Relaxed structures from a DFT study of a neutral S atom on Si's site in clean Si(001)-2×1, with its top two layers of Ge

They can include metastable forms and reference structures, such as a clean host or a free molecule. Learned potentials proposed many of the starting structures, and made any amorphous part.

A slab (Ge32H32SSi191), relaxed in r2SCAN+rVV10 with the first 64 atoms held:
256
Lattice="15.3748 0 0 0 15.3748 0 0 0 32.5" pbc="T T F"
H 1.133 1.922 6
H 2.711 1.922 6
H 4.977 1.922 6
H 6.554 1.922 6
H 8.82 1.922 6
H 10.398 1.922 6
H 12.664 1.922 6
H 14.242 1.922 6
H 1.133 5.766 6
H 2.711 5.766 6
H 4.977 5.766 6
H 6.554 5.766 6
H 8.82 5.766 6
H 10.398 5.766 6
H 12.664 5.766 6
H 14.242 5.766 6
H 1.133 9.609 6
H 2.711 9.609 6
H 4.977 9.609 6
H 6.554 9.609 6
H 8.82 9.609 6
H 10.398 9.609 6
H 12.664 9.609 6
H 14.242 9.609 6
H 1.133 13.453 6
H 2.711 13.453 6
H 4.977 13.453 6
H 6.554 13.453 6
H 8.82 13.453 6
H 10.398 13.453 6
H 12.664 13.453 6
H 14.242 13.453 6
Si 0 1.922 6.968
Si 3.844 1.922 6.968
Si 7.687 1.922 6.968
Si 11.531 1.922 6.968
Si 0 5.766 6.968
Si 3.844 5.766 6.968
Si 7.687 5.766 6.968
Si 11.531 5.766 6.968
Si 0 9.609 6.968
Si 3.844 9.609 6.968
Si 7.687 9.609 6.968
Si 11.531 9.609 6.968
Si 0 13.453 6.968
Si 3.844 13.453 6.968
Si 7.687 13.453 6.968
Si 11.531 13.453 6.968
Si 0 0 8.327
Si 3.844 0 8.327
Si 7.687 0 8.327
Si 11.531 0 8.327
Si 0 3.844 8.327
Si 3.844 3.844 8.327
Si 7.687 3.844 8.327
Si 11.531 3.844 8.327
Si 0 7.687 8.327
Si 3.844 7.687 8.327
Si 7.687 7.687 8.327
Si 11.531 7.687 8.327
Si 0 11.531 8.327
Si 3.844 11.531 8.327
Si 7.687 11.531 8.327
Si 11.531 11.531 8.327
Si 1.922 -0.001 9.681
Si 5.765 -0.001 9.687
Si 9.609 -0.001 9.681
Si 1.922 3.844 9.682
Si 5.766 3.843 9.687
Si 9.61 3.843 9.682
Si 13.453 3.843 9.687
Si 1.922 7.688 9.682
Si 5.766 7.688 9.687
Si 9.609 7.688 9.682
Si 13.453 7.688 9.687
Si 1.922 11.532 9.681
Si 5.766 11.532 9.687
Si 9.609 11.532 9.681
Si 13.453 11.533 9.687
Si 13.453 15.373 9.687
Si 1.921 1.921 11.037
Si 5.765 1.921 11.047
Si 9.61 1.921 11.037
Si 13.453 1.92 11.046
Si 1.921 5.766 11.038
Si 5.766 5.766 11.047
Si 9.61 5.765 11.038
Si 13.453 5.766 11.047
Si 1.921 9.61 11.037
Si 5.766 9.61 11.047
Si 9.611 9.61 11.037
Si 13.453 9.611 11.046
Si 1.922 13.453 11.039
Si 5.766 13.453 11.049
Si 9.609 13.453 11.039
Si 13.453 13.453 11.051
Si 0.005 1.919 12.4
Si 3.836 1.92 12.399
Si 7.693 1.92 12.399
Si 11.526 1.919 12.401
Si 0.005 5.766 12.402
Si 3.838 5.766 12.4
Si 7.694 5.766 12.4
Si 11.526 5.765 12.402
Si 0.005 9.612 12.401
Si 3.838 9.611 12.399
Si 7.695 9.611 12.399
Si 11.526 9.612 12.4
Si 0.007 13.453 12.405
Si 3.837 13.452 12.403
Si 7.694 13.454 12.403
Si 11.524 13.453 12.405
Si 0.008 0 13.765
Si 3.832 0 13.761
Si 7.697 0.001 13.763
Si 11.52 0 13.764
Si 0.004 3.84 13.757
Si 3.83 3.842 13.757
Si 7.696 3.841 13.756
Si 11.523 3.84 13.758
Si 0.008 7.691 13.758
Si 3.835 7.69 13.756
Si 7.701 7.689 13.757
Si 11.527 7.691 13.757
Si 0.011 11.531 13.764
Si 3.835 11.53 13.763
Si 7.699 11.531 13.761
Si 11.523 11.531 13.765
Si 1.922 -0.002 15.143
Si 5.764 -0.001 15.1
Si 9.607 0.002 15.145
Si 1.916 3.839 15.133
Si 5.762 3.839 15.093
Si 9.609 3.839 15.133
Si 13.451 3.839 15.102
Si 1.922 7.692 15.133
Si 5.769 7.693 15.093
Si 9.616 7.692 15.133
Si 13.455 7.692 15.102
Si 1.924 11.529 15.145
Si 5.768 11.532 15.101
Si 9.609 11.532 15.143
Si 13.455 11.534 15.104
Si 13.45 15.372 15.105
Si 5.765 5.766 16.433
Si 13.453 5.766 16.446
Si 1.912 1.923 16.508
Si 5.758 1.921 16.452
Si 9.605 1.927 16.514
Si 13.443 1.917 16.456
Si 1.908 5.767 16.488
Si 9.623 5.764 16.489
Si 1.926 9.605 16.514
Si 5.774 9.61 16.452
Si 9.619 9.608 16.509
Si 13.462 9.614 16.456
Si 1.922 13.452 16.511
Si 5.766 13.453 16.452
Si 9.61 13.454 16.511
Si 13.453 13.453 16.46
Si 3.865 1.92 17.84
Si 7.646 1.914 17.843
Si 15.336 1.909 17.841
Si 3.863 5.768 17.804
Si 7.668 5.764 17.804
Si 11.563 5.764 17.834
Si 15.343 5.767 17.834
Si 3.885 9.618 17.843
Si 7.666 9.611 17.841
Si 11.57 9.622 17.842
Si 15.348 13.448 17.847
Si 3.875 13.453 17.839
Si 7.657 13.453 17.839
Si 11.558 13.457 17.847
Si 11.552 1.928 17.851
Si 15.353 9.603 17.85
Si 3.872 -0.001 19.199
Si 11.562 0.004 19.209
Si 15.313 3.84 19.18
Si 3.848 3.866 19.179
Si 7.658 3.859 19.176
Si 11.574 3.854 19.211
Si 3.872 7.673 19.175
Si 7.683 7.664 19.181
Si 11.592 7.69 19.181
Si 15.331 7.678 19.21
Si 3.894 11.537 19.208
Si 7.66 11.533 19.199
Si 11.578 11.541 19.213
Si 15.344 11.526 19.208
Si 7.638 15.369 19.208
Si 15.328 15.365 19.213
Si 1.891 3.834 20.458
Si 9.6 3.844 20.476
Si 1.93 7.689 20.475
Si 9.641 7.696 20.46
Si 1.933 11.534 20.488
Si 9.612 11.535 20.489
Si 1.919 15.371 20.489
Si 9.598 15.372 20.488
Si 5.749 0.023 20.638
Si 5.754 3.857 20.573
Si 5.775 7.674 20.574
Si 5.784 11.509 20.638
Si 13.442 0.004 20.652
Si 13.459 3.853 20.656
Si 13.447 7.677 20.656
Si 13.465 11.525 20.652
Si 1.907 1.929 21.796
Si 9.611 1.927 21.807
Si 1.846 5.755 21.77
Si 9.686 5.777 21.774
Si 1.92 9.605 21.808
Si 9.625 9.602 21.795
Si 1.923 13.451 21.835
Si 9.609 13.455 21.837
S 5.763 5.765 21.864
Si 13.485 1.928 22.032
Si 5.76 1.966 22.036
Si 5.774 9.568 22.035
Si 13.422 9.601 22.033
Si 5.766 13.454 22.025
Si 13.454 13.452 22.028
Si 13.455 5.765 22.063
Ge 3.756 2.014 23.332
Ge 11.481 2.014 23.336
Ge 0.051 9.514 23.338
Ge 7.777 9.521 23.331
Ge 3.776 9.677 23.35
Ge 0.11 1.888 23.356
Ge 7.758 1.862 23.35
Ge 3.573 5.487 23.436
Ge 11.454 5.624 23.375
Ge 0.081 5.902 23.373
Ge 7.969 6.051 23.45
Ge 11.421 9.639 23.354
Ge 3.797 13.272 23.38
Ge 11.484 13.277 23.385
Ge 0.049 13.626 23.384
Ge 7.733 13.638 23.382
Ge 8.727 3.886 24.235
Ge 2.814 7.65 24.225
Ge 0.978 11.563 24.19
Ge 8.686 11.585 24.184
Ge 2.846 15.326 24.185
Ge 10.553 15.34 24.19
Ge 0.923 3.898 24.499
Ge 10.609 7.629 24.5
Ge 0.496 0.069 25.032
Ge 8.188 0.065 25.046
Ge 11.082 3.79 25.04
Ge 0.459 7.734 25.037
Ge 3.344 11.471 25.046
Ge 11.036 11.458 25.032
Ge 3.409 3.712 25.143
Ge 8.127 7.83 25.15

A slab (Ge32H32SSi191), relaxed in r2SCAN+rVV10 with the first 64 atoms held:
256
Lattice="15.3748 0 0 0 15.3748 0 0 0 32.5" pbc="T T F"
H 1.133 1.922 6
H 2.711 1.922 6
H 4.977 1.922 6
H 6.554 1.922 6
H 8.82 1.922 6
H 10.398 1.922 6
H 12.664 1.922 6
H 14.242 1.922 6
H 1.133 5.766 6
H 2.711 5.766 6
H 4.977 5.766 6
H 6.554 5.766 6
H 8.82 5.766 6
H 10.398 5.766 6
H 12.664 5.766 6
H 14.242 5.766 6
H 1.133 9.609 6
H 2.711 9.609 6
H 4.977 9.609 6
H 6.554 9.609 6
H 8.82 9.609 6
H 10.398 9.609 6
H 12.664 9.609 6
H 14.242 9.609 6
H 1.133 13.453 6
H 2.711 13.453 6
H 4.977 13.453 6
H 6.554 13.453 6
H 8.82 13.453 6
H 10.398 13.453 6
H 12.664 13.453 6
H 14.242 13.453 6
Si 0 1.922 6.968
Si 3.844 1.922 6.968
Si 7.687 1.922 6.968
Si 11.531 1.922 6.968
Si 0 5.766 6.968
Si 3.844 5.766 6.968
Si 7.687 5.766 6.968
Si 11.531 5.766 6.968
Si 0 9.609 6.968
Si 3.844 9.609 6.968
Si 7.687 9.609 6.968
Si 11.531 9.609 6.968
Si 0 13.453 6.968
Si 3.844 13.453 6.968
Si 7.687 13.453 6.968
Si 11.531 13.453 6.968
Si 0 0 8.327
Si 3.844 0 8.327
Si 7.687 0 8.327
Si 11.531 0 8.327
Si 0 3.844 8.327
Si 3.844 3.844 8.327
Si 7.687 3.844 8.327
Si 11.531 3.844 8.327
Si 0 7.687 8.327
Si 3.844 7.687 8.327
Si 7.687 7.687 8.327
Si 11.531 7.687 8.327
Si 0 11.531 8.327
Si 3.844 11.531 8.327
Si 7.687 11.531 8.327
Si 11.531 11.531 8.327
Si 1.922 -0.001 9.682
Si 5.766 -0.001 9.686
Si 9.609 0 9.681
Si 13.452 -0.001 9.686
Si 1.922 3.843 9.682
Si 5.766 3.843 9.686
Si 9.609 3.843 9.682
Si 13.453 3.843 9.687
Si 1.922 7.687 9.682
Si 5.766 7.688 9.687
Si 9.61 7.688 9.682
Si 13.453 7.688 9.687
Si 1.922 11.533 9.682
Si 5.766 11.532 9.687
Si 9.609 11.531 9.682
Si 13.452 11.533 9.687
Si 1.922 1.92 11.037
Si 5.768 1.921 11.046
Si 9.61 1.92 11.037
Si 13.452 1.919 11.046
Si 1.921 5.765 11.039
Si 5.767 5.765 11.047
Si 9.61 5.765 11.037
Si 13.452 5.765 11.047
Si 1.921 9.61 11.037
Si 5.767 9.61 11.046
Si 9.61 9.61 11.038
Si 13.452 9.611 11.046
Si 1.921 13.453 11.042
Si 5.767 13.454 11.049
Si 9.609 13.454 11.037
Si 13.449 13.455 11.049
Si 0.004 1.917 12.4
Si 3.84 1.92 12.398
Si 7.695 1.919 12.401
Si 11.526 1.919 12.401
Si 0.003 5.764 12.402
Si 3.839 5.765 12.4
Si 7.694 5.764 12.401
Si 11.525 5.765 12.402
Si 0.004 9.613 12.4
Si 3.839 9.612 12.397
Si 7.694 9.611 12.401
Si 11.526 9.611 12.402
Si 0.001 13.455 12.403
Si 3.841 13.455 12.403
Si 7.696 13.453 12.403
Si 11.521 13.454 12.406
Si 0.007 0 13.766
Si 3.84 0.003 13.764
Si 7.699 -0.001 13.764
Si 11.518 0.002 13.766
Si 0.005 3.837 13.757
Si 3.839 3.84 13.755
Si 7.703 3.841 13.759
Si 11.526 3.84 13.759
Si 0.001 7.69 13.756
Si 3.834 7.69 13.755
Si 7.697 7.688 13.758
Si 11.52 7.689 13.759
Si 0.001 11.534 13.761
Si 3.838 11.532 13.759
Si 7.702 11.532 13.763
Si 11.519 11.532 13.764
Si 1.926 0 15.139
Si 5.771 0 15.108
Si 9.607 0.003 15.15
Si 13.449 -0.001 15.106
Si 1.922 3.835 15.126
Si 5.771 3.837 15.095
Si 9.616 3.839 15.138
Si 13.453 3.837 15.104
Si 1.916 7.693 15.125
Si 5.765 7.691 15.095
Si 9.608 7.689 15.137
Si 13.448 7.689 15.103
Si 1.92 11.543 15.127
Si 5.77 11.533 15.1
Si 9.61 11.528 15.149
Si 13.446 11.532 15.108
Si 5.769 5.762 16.435
Si 13.449 5.763 16.448
Si 1.926 1.921 16.506
Si 5.785 1.924 16.461
Si 9.615 1.928 16.521
Si 13.446 1.917 16.462
Si 1.909 5.762 16.477
Si 9.623 5.764 16.496
Si 1.903 9.621 16.482
Si 5.772 9.611 16.45
Si 9.605 9.601 16.517
Si 13.427 9.608 16.46
Si 1.934 13.456 16.509
Si 5.771 13.45 16.457
Si 9.618 13.453 16.512
Si 13.457 13.454 16.461
Si 3.886 1.906 17.834
Si 15.349 1.919 17.835
Si 3.859 5.759 17.796
Si 7.667 5.76 17.812
Si 11.562 5.764 17.843
Si 15.348 5.764 17.824
Si 3.856 9.635 17.799
Si 15.332 9.627 17.822
Si 7.666 13.447 17.838
Si 15.362 13.461 17.837
Si 7.67 1.93 17.868
Si 11.558 1.919 17.864
Si 7.656 9.603 17.856
Si 11.539 9.59 17.87
Si 3.882 13.454 17.852
Si 11.566 13.456 17.851
Si 3.826 7.698 19.117
Si 3.921 0.001 19.22
Si 15.36 0.004 19.203
Si 3.866 3.845 19.165
Si 15.317 3.842 19.185
Si 7.682 3.88 19.221
Si 11.563 3.854 19.21
Si 7.666 7.653 19.194
Si 11.545 7.659 19.238
Si 15.303 7.7 19.16
Si 3.884 11.522 19.204
Si 7.654 11.531 19.208
Si 11.559 11.531 19.204
Si 15.329 11.542 19.194
Si 7.683 15.362 19.2
Si 11.588 15.368 19.227
Si 1.912 3.814 20.443
Si 1.89 7.719 20.418
Si 1.952 0.004 20.486
Si 9.627 3.868 20.531
Si 9.585 7.621 20.546
Si 5.706 7.699 20.508
Si 1.915 11.532 20.475
Si 9.607 11.525 20.498
Si 9.624 15.361 20.508
Si 5.823 0.019 20.649
Si 5.747 3.848 20.588
Si 13.449 3.855 20.643
Si 13.461 7.683 20.644
Si 5.77 11.494 20.641
Si 13.447 11.544 20.632
Si 13.491 0.014 20.654
Si 1.898 5.775 21.683
Si 1.954 1.926 21.829
Si 9.651 1.922 21.8
S 5.697 5.812 21.795
Si 1.927 9.603 21.801
Si 9.616 9.584 21.791
Si 1.935 13.452 21.812
Si 9.621 13.437 21.859
Si 13.456 1.943 22.027
Si 9.677 5.732 21.956
Si 13.484 5.771 22.04
Si 5.819 9.537 22.019
Si 13.467 9.622 22.002
Si 5.8 13.434 22.027
Si 13.458 13.461 22.024
Si 5.861 1.953 22.064
Ge 3.714 5.897 23.213
Ge 3.86 1.729 23.341
Ge 11.46 1.933 23.324
Ge 0.128 5.656 23.31
Ge 3.815 9.465 23.311
Ge 11.482 9.533 23.311
Ge 3.808 13.563 23.344
Ge 7.863 1.969 23.395
Ge 0.079 2.093 23.365
Ge 11.54 5.944 23.415
Ge 7.815 9.502 23.358
Ge 0.069 9.761 23.363
Ge 7.746 13.183 23.415
Ge 0.07 13.337 23.355
Ge 11.504 13.643 23.406
Ge 7.928 5.253 23.681
Ge 2.968 3.791 24.134
Ge 0.989 0.024 24.182
Ge 1.046 7.708 24.164
Ge 2.89 11.509 24.184
Ge 10.557 11.573 24.185
Ge 8.738 15.239 24.177
Ge 8.783 7.448 24.279
Ge 10.736 3.914 24.567
Ge 11.079 0.111 25.019
Ge 0.621 3.896 25.028
Ge 3.457 7.663 24.986
Ge 11.138 7.79 25.049
Ge 8.203 11.346 25.044
Ge 0.532 11.546 25.04
Ge 3.356 15.345 25.036
Ge 8.423 3.523 25.372

A slab (Ge32H32SSi191), relaxed in r2SCAN+rVV10 with the first 64 atoms held:
256
Lattice="15.3748 0 0 0 15.3748 0 0 0 32.5" pbc="T T F"
H 1.133 1.922 6
H 2.711 1.922 6
H 4.977 1.922 6
H 6.554 1.922 6
H 8.82 1.922 6
H 10.398 1.922 6
H 12.664 1.922 6
H 14.242 1.922 6
H 1.133 5.766 6
H 2.711 5.766 6
H 4.977 5.766 6
H 6.554 5.766 6
H 8.82 5.766 6
H 10.398 5.766 6
H 12.664 5.766 6
H 14.242 5.766 6
H 1.133 9.609 6
H 2.711 9.609 6
H 4.977 9.609 6
H 6.554 9.609 6
H 8.82 9.609 6
H 10.398 9.609 6
H 12.664 9.609 6
H 14.242 9.609 6
H 1.133 13.453 6
H 2.711 13.453 6
H 4.977 13.453 6
H 6.554 13.453 6
H 8.82 13.453 6
H 10.398 13.453 6
H 12.664 13.453 6
H 14.242 13.453 6
Si 0 1.922 6.968
Si 3.844 1.922 6.968
Si 7.687 1.922 6.968
Si 11.531 1.922 6.968
Si 0 5.766 6.968
Si 3.844 5.766 6.968
Si 7.687 5.766 6.968
Si 11.531 5.766 6.968
Si 0 9.609 6.968
Si 3.844 9.609 6.968
Si 7.687 9.609 6.968
Si 11.531 9.609 6.968
Si 0 13.453 6.968
Si 3.844 13.453 6.968
Si 7.687 13.453 6.968
Si 11.531 13.453 6.968
Si 0 0 8.327
Si 3.844 0 8.327
Si 7.687 0 8.327
Si 11.531 0 8.327
Si 0 3.844 8.327
Si 3.844 3.844 8.327
Si 7.687 3.844 8.327
Si 11.531 3.844 8.327
Si 0 7.687 8.327
Si 3.844 7.687 8.327
Si 7.687 7.687 8.327
Si 11.531 7.687 8.327
Si 0 11.531 8.327
Si 3.844 11.531 8.327
Si 7.687 11.531 8.327
Si 11.531 11.531 8.327
Si 5.766 -0.001 9.687
Si 9.61 -0.001 9.682
Si 13.453 -0.001 9.687
Si 1.921 3.842 9.682
Si 5.765 3.843 9.686
Si 9.609 3.843 9.682
Si 13.453 3.843 9.687
Si 1.922 7.688 9.682
Si 5.766 7.688 9.687
Si 9.609 7.688 9.682
Si 13.453 7.688 9.687
Si 1.922 11.533 9.682
Si 5.765 11.532 9.687
Si 9.609 11.532 9.682
Si 13.453 11.532 9.687
Si 1.922 15.373 9.682
Si 1.921 1.919 11.038
Si 5.765 1.921 11.047
Si 9.61 1.921 11.038
Si 13.454 1.921 11.047
Si 1.922 5.765 11.037
Si 5.765 5.765 11.046
Si 9.61 5.765 11.037
Si 13.454 5.766 11.046
Si 1.921 9.611 11.037
Si 5.765 9.61 11.047
Si 9.61 9.61 11.038
Si 13.454 9.61 11.047
Si 1.921 13.453 11.042
Si 5.765 13.453 11.048
Si 9.61 13.453 11.04
Si 13.453 13.453 11.048
Si 0.005 1.918 12.403
Si 3.838 1.92 12.4
Si 7.693 1.919 12.4
Si 11.527 1.92 12.4
Si 0.006 5.765 12.401
Si 3.838 5.765 12.4
Si 7.693 5.765 12.399
Si 11.527 5.766 12.399
Si 0.006 9.612 12.402
Si 3.837 9.612 12.4
Si 7.692 9.611 12.4
Si 11.527 9.612 12.4
Si 0.003 13.453 12.406
Si 3.839 13.454 12.405
Si 7.693 13.453 12.402
Si 11.527 13.453 12.403
Si 0.003 -0.002 13.767
Si 3.834 0.002 13.764
Si 7.694 -0.001 13.762
Si 11.522 0 13.763
Si 0.014 3.842 13.759
Si 3.835 3.842 13.757
Si 7.698 3.842 13.757
Si 11.529 3.843 13.756
Si 0.009 7.689 13.757
Si 3.829 7.69 13.756
Si 7.692 7.688 13.756
Si 11.523 7.689 13.757
Si 0.008 11.531 13.766
Si 3.836 11.532 13.763
Si 7.697 11.531 13.762
Si 11.527 11.531 13.762
Si 1.919 0 15.14
Si 5.765 0 15.107
Si 1.926 3.843 15.138
Si 5.766 3.839 15.095
Si 9.615 3.84 15.129
Si 13.459 3.838 15.099
Si 1.919 7.689 15.137
Si 5.759 7.691 15.094
Si 9.607 7.69 15.129
Si 13.453 7.69 15.097
Si 1.923 11.534 15.141
Si 5.767 11.533 15.104
Si 9.613 11.534 15.137
Si 13.453 11.531 15.111
Si 9.608 15.372 15.138
Si 13.447 15.372 15.112
Si 5.752 5.765 16.436
Si 13.467 5.765 16.441
Si 1.923 1.922 16.505
Si 5.768 1.925 16.459
Si 9.614 1.921 16.5
Si 13.457 1.923 16.461
Si 1.922 5.767 16.502
Si 9.613 5.765 16.489
Si 1.92 9.611 16.504
Si 5.761 9.608 16.452
Si 9.609 9.609 16.499
Si 13.454 9.604 16.46
Si 1.922 13.456 16.509
Si 5.765 13.453 16.459
Si 9.61 13.452 16.509
Si 13.447 13.45 16.469
Si 3.87 1.921 17.84
Si 7.673 1.916 17.838
Si 11.555 1.911 17.842
Si 15.354 1.924 17.845
Si 3.869 5.77 17.837
Si 7.654 5.762 17.803
Si 11.567 5.763 17.813
Si 15.352 5.761 17.84
Si 3.867 9.614 17.839
Si 7.663 9.62 17.831
Si 11.55 9.607 17.841
Si 15.35 9.609 17.844
Si 3.87 13.461 17.844
Si 7.662 13.453 17.842
Si 15.349 13.457 17.845
Si 11.548 13.453 17.857
Si 3.901 0.006 19.21
Si 11.58 0.001 19.22
Si 15.346 0.004 19.206
Si 3.866 3.846 19.192
Si 15.323 3.844 19.208
Si 7.616 3.858 19.178
Si 11.591 3.853 19.18
Si 3.891 7.694 19.197
Si 7.633 7.677 19.162
Si 11.61 7.67 19.189
Si 15.348 7.681 19.198
Si 3.871 11.536 19.198
Si 7.631 11.531 19.204
Si 11.547 11.518 19.209
Si 15.325 11.534 19.201
Si 7.671 15.372 19.202
Si 9.602 3.821 20.406
Si 9.61 7.67 20.404
Si 1.937 0.004 20.483
Si 9.62 0.029 20.497
Si 1.911 3.844 20.485
Si 1.934 7.685 20.481
Si 1.911 11.534 20.48
Si 9.581 11.49 20.491
Si 5.797 0.012 20.64
Si 5.742 3.836 20.63
Si 5.784 7.697 20.628
Si 5.746 11.543 20.642
Si 13.436 11.536 20.633
Si 13.472 0.016 20.652
Si 13.443 3.835 20.654
Si 13.478 7.679 20.652
S 9.643 5.745 21.617
Si 1.922 1.923 21.822
Si 1.937 5.767 21.822
Si 9.609 9.539 21.849
Si 1.926 9.61 21.808
Si 9.611 13.441 21.816
Si 1.928 13.455 21.814
Si 9.637 1.958 21.855
Si 5.798 1.93 22.029
Si 5.799 5.768 21.985
Si 13.419 5.761 22.031
Si 5.773 9.617 22.014
Si 13.47 9.616 22.008
Si 5.784 13.467 22.025
Si 13.454 13.455 22.013
Si 13.405 1.923 22.056
Ge 3.802 1.793 23.349
Ge 7.802 5.605 23.338
Ge 3.79 9.48 23.349
Ge 11.428 1.977 23.405
Ge 0.042 2.069 23.354
Ge 7.765 2.147 23.383
Ge 0.05 5.63 23.358
Ge 3.824 5.899 23.361
Ge 11.498 9.498 23.35
Ge 0.066 9.748 23.359
Ge 7.719 9.781 23.414
Ge 0.061 13.329 23.352
Ge 7.766 13.392 23.366
Ge 3.798 13.601 23.355
Ge 11.484 13.62 23.358
Ge 11.497 5.675 23.512
Ge 8.756 7.734 24.105
Ge 0.971 0.017 24.191
Ge 8.715 0.081 24.193
Ge 2.887 3.846 24.194
Ge 0.977 7.685 24.191
Ge 2.878 11.543 24.186
Ge 10.567 11.559 24.181
Ge 11.061 7.646 24.947
Ge 3.338 0.011 25.041
Ge 11.065 0.072 24.995
Ge 0.516 3.847 25.047
Ge 10.971 3.837 24.976
Ge 8.341 3.932 25.017
Ge 3.349 7.693 25.04
Ge 0.514 11.541 25.041
Ge 8.213 11.592 25.046
